* Ti9ZnAl2 (P4/mmm): DFT (r2SCAN) incompressibility 109 GPa
* cesium indium tin iodide CsInSnI₄ (No. 107): hybrid DFT (HSE06) theoretical minimum direct energy gap 1.23 eV, theoretical Eg^SOC 1.00 eV, theoretical spin-orbit-corrected direct band-gap energy 1.00 eV
* 6H-SiC: r2SCAN+SOC magnitude of the valence-band spin splitting 0.00 meV, conduction-band spin splitting 0.00 meV
* ordered In₀.₂₅Ga₀.₆₂₅Al₀.₁₂₅ (No. 2): DFT (r2SCAN) orbital-resolved DOS at EF for In 5s (eV⁻¹ per In atom) 0.10, orbital-resolved DOS at EF for In 5p (eV⁻¹ per In atom) 0.23, orbital-resolved DOS at EF for Ga 4s (eV⁻¹ per Ga atom) 0.072, orbital-resolved DOS at EF for Ga 4p (eV⁻¹ per Ga atom) 0.27, orbital-resolved DOS at EF for Al 3p (eV⁻¹ per Al atom) 0.20
* C₈H₈N₂O₂ (No. 2): r2SCAN+rVV10 theoretical E_gap 3.20 eV
* intermetallic TaRhAu₂ (No. 51): DFT (r2SCAN) mean atoms-in-molecules (AIM) charge on Ta 1.56 e, mean atoms-in-molecules (AIM) charge on Rh -0.90 e, mean atoms-in-molecules (AIM) charge on Au -0.33 e
* intermetallic La₃CoAl (No. 12): DFT (r2SCAN) hyperbolic spectral bandwidth Δ(ħω) 0.00 eV, interband ε2 averaged over 800–2500 nm 42
* Ba₂Sr₂Y₂Cu₆O₁₃ (No. 42): r2SCAN+U energy above the convex hull 36 meV atom⁻¹, theoretical density 5.89 g cm⁻³
* intermetallic YAg₂Zn (No. 63): DFT (r2SCAN) reflectance at 450 nm 55 %, reflectance at 550 nm 69 %, reflectance at 633 nm 73 %, reflectance at 650 nm 74 %
* Nb3Fe8In (P3m1): DFT (r2SCAN) Vzz at the In nucleus 1.52 ×10²¹ V/m², In-site field-gradient asymmetry parameter 0.00, In NQCC (absolute value) 28.4 MHz, max. NQR freq. (In) 4.74 MHz
* intermetallic NiAuZn₂ (No. 123): DFT (r2SCAN) 3d-projected electron count per Ni site in the occupied bands 9.1, occupied Ni 3d band center relative to the Fermi level -1.69 eV, 5d-projected electron count per Au site in the occupied bands 9.8, occupied Au 5d band center relative to the Fermi level -5.16 eV, 3d-projected electron count per Zn site in the occupied bands 10, occupied Zn 3d band center relative to the Fermi level -7.63 eV
* CsVOBr₄ (No. 5): r2SCAN+rVV10 atomic volume 29.9 Å^3/atom